{"formula": "BiLu₂AsO₈", "sg": "C2", "case": "under biaxial strain of +2.4% in the (001) plane", "xc": "DFT (r2SCAN)", "remark": "doubtful: the cells may differ in a second way, such as a distortion that only some of them made, so their differences needn't come from the stated change", "energy relative to the unstrained structure [meV per atom]": 6.354, "mean in-plane normal stress in the tension-positive convention [GPa]": 4.436}
{"formula": "Zr2Ag3", "sg": "P4/nmm", "case": "+2% biaxial strain in the (100) plane", "xc": "PET-MAD-S 1.6 (machine-learned potential)", "remark": "without LO-TO splitting", "highest Γ-point phonon frequency [1/cm]": 198}
{"formula": "Ga₂Pd₂ScBa", "sg": "P3̄m1", "case": "at the lattice parameters of BaYPd₂Ga₂", "xc": "DFT (r2SCAN)", "ρ(300 K) [μΩ-cm]": 56}
{"formula": "Ti2N2O", "sg": "Cmc21", "xc": "HSE06+BSE", "n(589 nm) with excitonic effects": 2.622}